Calculated properties

Within r²SCAN on HSE06 geometries, the F–H complex (Fᵢ–Hᵢ) in quartz (SiO₂) (P3₂21) (charge -1, spin 1/2, about C1 symmetry, nucleus: O with 2 Si at 1.61 Å, 2.31 Å from the atom with the most spin) (remark: this charge is never the stable one; in a test radical the isotropic part was over 25% off the all-electron value) is found to have an isotropic ¹⁷O hyperfine constant A_iso of -34.4 MHz and an anisotropic ¹⁷O hyperfine coupling constant b (A∥ = a + 2b) of -5.10 MHz.
Si incorporated on the Hf sublattice (Si_Hf) in ferroelectric orthorhombic HfO₂ (charge -1, spin 1/2, about C1 symmetry, nucleus: O with 1 Si at 1.68 Å and 2 Hf at 2.17 to 2.22 Å, 1.68 Å from the atom with the most spin) was studied in PBEsol on HSE06 geometries (remark: the electron may be partly the host's own), where its isotropic ¹⁷O hyperfine constant A_iso equals -65.6 MHz, its anisotropic ¹⁷O hyperfine coupling constant b (A∥ = a + 2b) equals -9.91 MHz and its net unpaired spin inside the atomic Voronoi polyhedron equals 0.065 electrons.
Si on Al's site next to interstitial H in alpha-Al2O3 (R-3c) (charge +1, spin 1/2, about C1 symmetry, nucleus: O with 4 Al at 1.84 to 1.98 Å and 1 H at 2.03 Å, 2.03 Å from the atom with the most spin) was studied in DD-PBE0 on HSE06 geometries (remark: this charge is never the stable one), where its isotropic ¹⁷O hyperfine constant A_iso equals -39.2 MHz, its anisotropic ¹⁷O hyperfine coupling constant b (A∥ = a + 2b) equals -9.01 MHz, its ¹⁷O quadrupole coupling constant equals 2.26 MHz and its net unpaired spin inside the atomic Voronoi polyhedron equals 0.048 electrons.
Within PBEsol on HSE06 geometries, Sn on Zn's site next to a vacancy of Zn in wurtzite ZnO (P63mc) (charge +1, spin 1/2, about C1 symmetry, nucleus: O with 4 Zn at 1.95 to 1.99 Å, 3.02 Å from the atom with the most spin) is found to have an isotropic ¹⁷O hyperfine constant A_iso of -1.42 MHz, an anisotropic ¹⁷O hyperfine coupling constant b (A∥ = a + 2b) of -7.16 MHz, a ¹⁷O quadrupole coupling constant of -0.57 MHz and a net unpaired spin inside the atomic Voronoi polyhedron of 0.042 electrons.
The vacancy–vacancy complex (V_O–V_Zr) in monoclinic ZrO₂ (charge -3, spin 1/2, on the O site with 3 Zr at a mean 2.09 Å, about C1 symmetry, nucleus: O with 2 Zr at 1.94 to 1.95 Å, 3.66 Å from the atom with the most spin) was studied in DD-PBE0 on HSE06 geometries, where its isotropic ¹⁷O hyperfine constant A_iso equals -4.98 MHz, its anisotropic ¹⁷O hyperfine coupling constant b (A∥ = a + 2b) equals -1.04 MHz, its ¹⁷O quadrupole coupling constant equals 1.40 MHz and its net unpaired spin inside the atomic Voronoi polyhedron equals 0.022 electrons.
Within DD-PBE0 on HSE06 geometries, the vacancy–H complex (V_Mg–Hᵢ) in MgO (magnesium oxide) (charge +1, spin 1, about Cs symmetry, nucleus: O with 5 Mg at 2.05 to 2.09 Å, 3.03 Å from the atom with the most spin, mean of 2 alike) (remark: HSE06, which gave the structure, may spread the hole too far) is found to have an isotropic ¹⁷O hyperfine constant A_iso of -5.89 MHz, an anisotropic ¹⁷O hyperfine coupling constant b (A∥ = a + 2b) of -6.21 MHz, a ¹⁷O quadrupole coupling constant of -1.07 MHz and a net unpaired spin inside the atomic Voronoi polyhedron of 0.081 electrons.
Within DFT-HSE06, C incorporated on the O sublattice (C_O) in ordered Hf₀.₅Zr₀.₅O₂ (Pc) (polar orthorhombic phase, Hf and Zr in alternate (001) planes, charge -1, spin 1/2, on the O site with 2 Hf and 2 Zr at a mean 2.19 Å, about C1 symmetry, nucleus: O with 2 Hf at 2.08 to 2.11 Å and 1 Zr at 2.14 Å, 4.27 Å from the atom with the most spin) (remark: this charge is never the stable one) is found to have an isotropic ¹⁷O hyperfine constant A_iso of -9.84 MHz, an anisotropic ¹⁷O hyperfine coupling constant b (A∥ = a + 2b) of -2.70 MHz, a ¹⁷O quadrupole coupling constant of 1.80 MHz, a quadrupole asymmetry parameter of 0.51, a net unpaired spin inside the atomic Voronoi polyhedron of 0.015 electrons and a local s-channel spin population (PAW-sphere projection) of 0.001 electrons.
Within DFT-HSE06, Cu incorporated on the Ga sublattice (Cu_Ga) in monoclinic Ga₂O₃ (charge +1, spin 3/2, on the Ga site with 6 O at a mean 2.00 Å, about Cs symmetry, nucleus: O with 2 Ga at 1.84 to 1.94 Å and 1 Cu at 1.95 Å, 1.95 Å from the atom with the most spin, mean of 2 alike) is found to have an isotropic ¹⁷O hyperfine constant A_iso of -21.3 MHz, an anisotropic ¹⁷O hyperfine coupling constant b (A∥ = a + 2b) of -9.73 MHz, a ¹⁷O quadrupole coupling constant of 6.30 MHz, a quadrupole asymmetry parameter of 0.46, a net unpaired spin inside the atomic Voronoi polyhedron of 0.175 electrons and a local s-channel spin population (PAW-sphere projection) of 0.009 electrons.
An O vacancy (V_O) in rutile (TiO₂) (charge +1, spin 1/2, about Cs symmetry, nucleus: O with 3 Ti at 1.87 to 1.99 Å, 1.99 Å from the atom with the most spin) was studied in r²SCAN on HSE06 geometries (remark: the defect's images may have set the spin's place; its structure isn't quite that of the measured centre; in a test radical the isotropic part was over 25% off the all-electron value), where its isotropic ¹⁷O hyperfine constant A_iso equals 4.57 MHz and its anisotropic ¹⁷O hyperfine coupling constant b (A∥ = a + 2b) equals -2.46 MHz.
The vacancy–vacancy complex (V_O–V_Zn) in InGaZnO₄ (indium gallium zinc oxide) (P2/m) (Ga and Zn ordered in rows, charge +1, spin 1/2, on the O site with 2 Ga and 2 Zn at a mean 1.99 Å, about C1 symmetry, nucleus: O with 3 In at 2.21 to 2.22 Å, with the most spin) was studied in PBEsol on HSE06 geometries, where its isotropic ¹⁷O hyperfine constant A_iso equals -19.9 MHz, its anisotropic ¹⁷O hyperfine coupling constant b (A∥ = a + 2b) equals -66.7 MHz, its ¹⁷O quadrupole coupling constant equals -5.54 MHz and its net unpaired spin inside the atomic Voronoi polyhedron equals 0.463 electrons.
The N–H complex (N_O–Hᵢ) in HfSiO₄ (I4₁/amd) (charge -1, spin 1/2, about C1 symmetry, nucleus: O with 1 Si at 1.60 Å and 2 Hf at 2.18 to 2.22 Å, 2.18 Å from the atom with the most spin) was studied in r²SCAN on HSE06 geometries (remark: this charge is never the stable one; in a test radical the isotropic part was over 25% off the all-electron value), where its isotropic ¹⁷O hyperfine constant A_iso equals 2.52 MHz and its anisotropic ¹⁷O hyperfine coupling constant b (A∥ = a + 2b) equals -1.04 MHz.
The F–vacancy complex (F_O–V_In) in c-In₂O₃ (charge -1, spin 1/2, on the In site with 6 O at a mean 2.19 Å, about C1 symmetry, nucleus: O with 4 In at 2.17 to 2.26 Å, 2.66 Å from the atom with the most spin) was studied in DFT-HSE06 (remark: this charge is never the stable one), where its isotropic ¹⁷O hyperfine constant A_iso equals -11.8 MHz, its anisotropic ¹⁷O hyperfine coupling constant b (A∥ = a + 2b) equals -11.1 MHz, its ¹⁷O quadrupole coupling constant equals -0.99 MHz, its quadrupole asymmetry parameter equals 0.82, its net unpaired spin inside the atomic Voronoi polyhedron equals 0.060 electrons and its local s-channel spin population (PAW-sphere projection) equals 0.002 electrons.